1. Sr2CuTe2F2 [P-4m2]: DFT (r2SCAN) occupation n_2p per F atom 5.8, normalized first moment of the occupied F 2p projected density of states about E_F -5.77 eV
2. AcIBrF [R3m]: r2SCAN+rVV10 occupation n_4p per Br atom 5.3, Br 4p-band center vs. VBM (occupied states) -1.77 eV, occupation n_2p per F atom 5.4, F 2p-band center vs. VBM (occupied states) -4.70 eV
3. Mn2ZrGe2 [I4/mmm]: DFT (r2SCAN) occupation n_4d per Zr atom 3.1, normalized first moment of the occupied Zr 4d projected density of states about E_F -2.37 eV, occupation n_3d per Mn atom 5.9, normalized first moment of the occupied Mn 3d projected density of states about E_F -2.27 eV, occupation n_4s per Ge atom 1.3, normalized first moment of the occupied Ge 4s projected density of states about E_F -9.76 eV
4. InPbNaTe3 [P21/m]: r2SCAN+rVV10 occupation n_5s per Te atom 1.8, Te 5s-band center vs. VBM (occupied states) -10.66 eV, occupation n_5p per Te atom 4.5, Te 5p-band center vs. VBM (occupied states) -2.04 eV
5. Ti4GaAsN2 [P-6m2]: DFT (r2SCAN) occupation n_4s per As atom 1.6, normalized first moment of the occupied As 4s projected density of states about E_F -11.87 eV, occupation n_4p per As atom 3.6, normalized first moment of the occupied As 4p projected density of states about E_F -3.90 eV, occupation n_2p per N atom 4.1, normalized first moment of the occupied N 2p projected density of states about E_F -5.60 eV
6. W2AgYO8 [C2/m]: DFT (r2SCAN) occupation n_4d per Ag atom 9.9, Ag 4d-band center vs. VBM (occupied states) -1.10 eV, occupation n_4d per Y atom 1.1, Y 4d-band center vs. VBM (occupied states) -3.71 eV, occupation n_5d per W atom 3.1, W 5d-band center vs. VBM (occupied states) -4.63 eV
7. PdCa3Si3 [C2/m]: DFT (r2SCAN) occupation n_4d per Pd atom 9.4, normalized first moment of the occupied Pd 4d projected density of states about E_F -3.36 eV, occupation n_3p per Si atom 3.6, normalized first moment of the occupied Si 3p projected density of states about E_F -2.40 eV
8. Bi2AcLi2K [P-3m1]: r2SCAN+rVV10 occupation n_3p per K atom 6.0, K 3p-band center vs. VBM (occupied states) -14.60 eV, occupation n_6d per Ac atom 2.0, occupation n_5f per Ac atom 0.4, Ac 5f-band center vs. VBM (occupied states) -2.01 eV, occupation n_6s per Bi atom 1.6
9. MnHf6Ge2 [P-62m]: DFT (r2SCAN) occupation n_5d per Hf atom 3.1, normalized first moment of the occupied Hf 5d projected density of states about E_F -1.79 eV, occupation n_3d per Mn atom 5.8, normalized first moment of the occupied Mn 3d projected density of states about E_F -2.30 eV, occupation n_4s per Ge atom 1.3, normalized first moment of the occupied Ge 4s projected density of states about E_F -9.00 eV
10. SnAsI5 [P-1]: r2SCAN+rVV10 occupation n_5s per Sn atom 1.9, Sn 5s-band center vs. VBM (occupied states) -5.35 eV, occupation n_5p per Sn atom 1.7, occupation n_4s per As atom 1.9, As 4s-band center vs. VBM (occupied states) -11.09 eV, occupation n_4p per As atom 2.8
11. C10H8N14O10 [P-1]: r2SCAN+rVV10 occupation n_2p per N atom 2.8, N 2p-band center vs. VBM (occupied states) -5.45 eV
12. SrReCl6 [R-3]: r2SCAN+rVV10 occupation n_5d per Re atom 4.9, Re 5d-band center vs. VBM (occupied states) -3.09 eV, occupation n_3p per Cl atom 5.5, Cl 3p-band center vs. VBM (occupied states) -2.84 eV
13. C15 Mg2Nd: DFT (r2SCAN) occupation n_5d per Nd atom 2.7, normalized first moment of the occupied Nd 5d projected density of states about E_F -1.13 eV
14. HfFe4B2 [P42/mnm]: DFT (r2SCAN) occupation n_5d per Hf atom 3.1, normalized first moment of the occupied Hf 5d projected density of states about E_F -3.00 eV, occupation n_3d per Fe atom 6.7, normalized first moment of the occupied Fe 3d projected density of states about E_F -2.75 eV, occupation n_2p per B atom 2.8, normalized first moment of the occupied B 2p projected density of states about E_F -3.90 eV
15. CdNi4Tm [F-43m]: DFT (r2SCAN) occupation n_5d per Tm atom 2.7, normalized first moment of the occupied Tm 5d projected density of states about E_F -2.69 eV, occupation n_3d per Ni atom 8.9, normalized first moment of the occupied Ni 3d projected density of states about E_F -1.76 eV, occupation n_4d per Cd atom 9.9, normalized first moment of the occupied Cd 4d projected density of states about E_F -9.15 eV
16. Zn2NbTi3 [P4/mmm]: DFT (r2SCAN) occupation n_3d per Ti atom 3.0, normalized first moment of the occupied Ti 3d projected density of states about E_F -1.31 eV, occupation n_4d per Nb atom 4.5, normalized first moment of the occupied Nb 4d projected density of states about E_F -1.51 eV, occupation n_3d per Zn atom 9.9, normalized first moment of the occupied Zn 3d projected density of states about E_F -7.26 eV